Crystal	Space group	Case	Method	Remark	Result
SnGe2SiTe8	P-4	-	HSE06	doubtful: it relaxed to a cell whose proportions differ from the given one's by over 8%	volume 37.1 Å³/atom
LaH2I	P-3m1	-	HSE06+D3	-	lowest optical phonon at the zone centre (negative if imaginary) 33.22 cm⁻¹
CoPt4Ni	P4/mmm	+1.5% uniaxial strain along [100]	PBEsol	-	lowest optical phonon at the zone centre (negative if imaginary) 68.19 cm⁻¹
CeNi2B2C (cerium nickel borocarbide)	I4/mmm	-	PBEsol	without LO-TO splitting	top optical phonon 1282 cm-1
CdSnZn2Te4	C2/m	+1% biaxial strain in the (010) plane	r2SCAN	-	volume 26.8 Å³/atom
Na3AsS4 (sodium tetrathioarsenate)	Pmn21	-	PET-MAD-S 1.6 (machine-learned potential)	-	energy of formation -0.90 eV/atom
InAl3P2Sb2	Cmm2	-	PBEsol	-	energy of formation -0.24 eV/atom
CdZnSSe	P3m1	-1.6% biaxial strain in the (0001) plane	PET-MAD-S 1.6 (machine-learned potential)	-	volume 23.6 Å³/atom